Computed values

Q: What does r2SCAN+rVV10 give for SiMe3(NHSiMe3) adsorbed on bare C54-TiSi2(001) (not dissociated, surface concentration 0.64E14 cm-2) (remark: the thin slab distorts; the surface is metastable, as it has a lower form; a bond of the surface opens)?
A: The shortest adsorbate–surface C–Ti distance is 2.55 Å, the shortest adsorbate–surface H–Ti distance is 2.20 Å, the largest-magnitude change in Si-C bond length on adsorption (signed) is 0.025 Å and the largest-magnitude change in C-H bond length on adsorption (signed) is 0.014 Å.

Task: estimate the rev-vdW-DF2 result for aniline adsorbed on TiN(111), with a full layer of O in the places of the next N (not dissociated, surface concentration 1.08E14 cm-2) (remark: an idealized termination; a bond of the surface opens).
Answer: shortest adsorbate–surface C–Ti distance 2.46 Å